monoclinic Li$_{2}$Al$_{2}$SSe$_{3}$ (C2) / hybrid DFT (HSE06) / calculated band-gap energy: 4.06 eV
cubic ordered Mg$_{0.75}$Zn$_{0.25}$Te (P-43m) / PET-OMat-S+D3(BJ) (machine-learned potential) / lowest optical phonon frequency at Γ (imaginary shown as negative): 45.69 cm-1
trigonal Pd$_{2}$AgSn$_{2}$ (P3m1) / DFT (PBEsol) / density of states within about 0.2 eV of the Fermi energy: 0.325 states/eV per atom / Voigt–Reuss–Hill shear modulus: 34.08 GPa / Young's modulus E in the Hill approximation: 93.27 GPa / C$_{11}$: 169.9 GPa / C$_{12}$: 105.1 GPa / C$_{13}$: 80.84 GPa
tetragonal Ta$_{2}$Pt (I4/mmm) / PET-OMat-S (machine-learned potential) / volume per atom: 17.1 Å³/atom
corundum V$_{2}$O$_{3}$, +1% biaxial strain in the (11-20) plane / DFT (r2SCAN) (remark: doubtful; without LO-TO splitting) / ω$_{max}$(Γ): 556 cm-1
SrScPt2Zn (I-4m2) / DFT (r2SCAN) / ρ × λ parallel to the c axis: 15.76 10⁻¹⁶ Ω m²
monoclinic TaW$_{2}$Mo (C2/m) / EAM (force field) / Voigt–Reuss–Hill shear modulus: 123.3 GPa / Young's modulus E in the Hill approximation: 320.5 GPa / isotropic Poisson ratio (VRH): 0.300 / polycrystalline longitudinal elastic wave velocity v$_{l}$: 5.118 km s⁻¹ / polycrystalline shear wave velocity: 2.737 km s⁻¹ / θ$_{D}$^el: 359.3 K
tetragonal Sc$_{2}$TiInO (P4/mmm) / DFT (PBEsol) / total magnetic moment per atom: 0.05 μB/atom